Simulation summary

1. adsorbate-free W(110), one impact of a neutral 35 eV Ar atom, normal impact on a slab at 0 K, aimed 0.1 Å away from the topmost W, with a top W atom 0.10 Å off the incident axis and another W, 2.1 Å deep, 1.48 Å off it, signed depth from the topmost host atom, negative outward: r2SCAN molecular dynamics (remark: one trajectory, not a mean) kinetic energy carried by the projectile 33 fs into the trajectory 14.23 eV, kinetic energy carried by the projectile 40.4 fs into the trajectory 16.75 eV, kinetic energy carried by the projectile 47.6 fs into the trajectory 17.15 eV, kinetic energy carried by the projectile 54.7 fs into the trajectory 17.22 eV
2. p(2×2) asymmetric-dimer model of clean Si(100), one impact of a neutral 25 eV Ar atom, normal impact on a slab at 0 K, aimed 0.1 Å away from the topmost Si, with a top Si atom 0.10 Å off the incident axis and another Si, 1.4 Å deep, 1.82 Å off it, signed depth from the topmost host atom, negative outward: r2SCAN molecular dynamics (remark: one trajectory, not a mean) kinetic energy carried by the projectile 1.2 fs into the trajectory 24.99 eV, kinetic energy carried by the projectile 7.1 fs into the trajectory 24.82 eV, kinetic energy carried by the projectile 13.1 fs into the trajectory 23.92 eV, kinetic energy carried by the projectile 19.2 fs into the trajectory 21.15 eV, kinetic energy carried by the projectile 26.4 fs into the trajectory 8.02 eV, kinetic energy carried by the projectile 28 fs into the trajectory 5.11 eV
3. adsorbate-free Pt(111), one impact of a neutral 4 eV Xe atom, θ_i = 45° from the normal, impact parameters b_1 = 1.17 Å and b_2 = 1.94 Å (both top-layer Pt), T_s = 0 K, depth = 0 at the topmost host atom, negative above: r2SCAN molecular dynamics (remark: one trajectory, not a mean) kinetic energy carried by the projectile 149.3 fs into the trajectory 1.71 eV, kinetic energy carried by the projectile 179.3 fs into the trajectory 1.87 eV, kinetic energy carried by the projectile 215.3 fs into the trajectory 2.24 eV, kinetic energy carried by the projectile 251.3 fs into the trajectory 2.39 eV, kinetic energy carried by the projectile 323.3 fs into the trajectory 2.38 eV, kinetic energy carried by the projectile 359.3 fs into the trajectory 2.34 eV
4. monoclinic-phase HfO2(-111) without adsorbates, one impact of a neutral 25 eV Ar atom, incident along the normal, aimed at a point 0.1 Å from the highest atom, which is O, on a line that passes 0.10 Å from O at the top and 1.82 Å from Hf 0.9 Å below the top, slab at 0 K, depths below the host's highest atom, negative above it: r2SCAN molecular dynamics (remark: one trajectory, not a mean) kinetic energy carried by the projectile 77.5 fs into the trajectory 0.35 eV, kinetic energy carried by the projectile 117.6 fs into the trajectory 0.43 eV, kinetic energy carried by the projectile 158.2 fs into the trajectory 0.49 eV, kinetic energy carried by the projectile 197.2 fs into the trajectory 0.49 eV, kinetic energy carried by the projectile 236.2 fs into the trajectory 0.49 eV
5. free sheet of graphene, one impact of a neutral 35 eV Ar atom, 0° off-normal, 0 K slab, initial line of flight 1.10 and 1.11 Å from two C atoms of the top layer, depth z positive into the slab from the outermost host atom: r2SCAN molecular dynamics (remark: one trajectory, not a mean) kinetic energy carried by the projectile 62.1 fs into the trajectory 1.29 eV, kinetic energy carried by the projectile 86.9 fs into the trajectory 1.47 eV, kinetic energy carried by the projectile 110.3 fs into the trajectory 1.55 eV